First-principles data

AlSeCl (Pnma) by a fit to the RPA's screening (on r2SCAN's bands) -> screening wave vector 1.20 Å⁻¹
Ca3BiBr3 (Pm-3m) by a fit to the RPA's screening (on r2SCAN's bands) -> screening wave vector 1.14 Å⁻¹
Cd7In2Te10 (C2) by a fit to the RPA's screening (on r2SCAN's bands) -> screening wave vector 1.12 Å⁻¹
potassium magnesium hydride (K2MgH4) (I4/mmm, tetragonal) by a fit to the RPA's screening (on r2SCAN's bands) -> screening wave vector 1.20 Å⁻¹